Calculated properties

hydroxylated α-cristobalite SiO₂(101) (single silanols, 4.9 OH/nm²), surface O atom (bonded to Si, and to Si of the adsorbate; level with the adsorbate-free surface's top heavy atom) beside the adsorbed product of the step O-H* + SiMe2(NMe2)2 → O-SiMe(NMe2)2* + CH4, adsorption density 0.61 nm⁻² by r2SCAN on r2SCAN+rVV10 geometries (remark: the product may have lower forms) => Bader charge on O in the ground state -1.62 e, Bader charge on core-ionised O, counting the hole's positive charge -0.91 e